BeZnSn₂As₄ (I-4) | PBEsol | calculated minimum direct band gap: 0.389 eV
ordered GaP₀.₆As₀.₄(100) (Imm2), 3.9 Å film | HSE06 | calculated minimum direct band gap: 2.497 eV [experimental value: GaP0.6As0.4 (alloy, F-43m): smallest direct gap = 2.16 eV (polycrystal, 1e+17 carriers per cm³, 300 K, electroreflectance)]
Hf₂ZrTi₂S₁₀ (C2/m), two-dimensional structure, 1 layer | r2SCAN+D3(BJ) | calculated minimum direct band gap: 0.846 eV
SrCaTe4 (P4/nbm), (100) surface, 13.7 Å film | HSE06 | calculated minimum direct band gap: 1.751 eV
K₂MgH₄(100) (I4/mmm), 10.0 Å film | PBEsol | calculated minimum direct band gap: 2.759 eV
SnHgS₂(11-20) (R-3m), 3.6 Å film | r²SCAN | calculated minimum direct band gap: 2.014 eV
foordite (SnNb₂O₆) | rev-vdW-DF2 | calculated minimum direct band gap: 1.996 eV
Ga₂AlP₂Sb(010) (Imm2), 12.0 Å film | HSE06 | calculated minimum direct band gap: 1.446 eV
InAl3PAs3 (R3m), (11-20) surface, 10.1 Å film | HISS | calculated minimum direct band gap: 2.132 eV
InGa2P3 (C2/m), (100) surface, 11.9 Å film | PBEsol | calculated minimum direct band gap: 0.525 eV
CaGeSeO₆(11-20) (P312), 4.9 Å film | HISS+SOC | calculated minimum direct band gap: 5.560 eV
In₅AlAs₆(10-10) (P31m), 19.1 Å film | r²SCAN | calculated minimum direct band gap: 0.963 eV
ReSTe (P-1) | LDA | calculated minimum direct band gap: 0.877 eV
Na2H6PtO6 (P-3) | LDA | calculated minimum direct band gap: 2.581 eV
Pb₂Sn₂S₃Te(100) (P-1), 6.9 Å film | r2SCAN+rVV10 (remark: doubtful: the gap is so narrow that the bands may be crossed or inverted) | calculated minimum direct band gap: 0.044 eV
CaAg₂GeS₄(100) (I222), 10.2 Å film | r²SCAN | calculated minimum direct band gap: 1.308 eV